Computed values

* NiCu3Ag2 (P-3m1, no. 164), +2% uniaxial strain along [0001], other dimensions held: r2SCAN density of states N(E) averaged over approximately EF ± 0.2 eV 0.451 states/eV per atom, elastic strain energy 3.718 meV/atom, σ (uniaxial, tension positive) 4.092 GPa